Formula & Symmetry & Functional & Remark & Highest-frequency Γ mode without LO–TO splitting [cm⁻¹] \\
\hline
Nb4 Ti1 & R-3m, No. 166 & PET-OMat-S (machine-learned potential) & without LO-TO splitting & 188 \\